## cyclic CH2CH2CHCHCH adsorbed on the Rh(100) surface
rev-vdW-DF2 results
nearest-neighbour C_ads–Rh_surf distance: 2.12 Å
r_max(C–C), adsorbate-internal bonds: 1.55 Å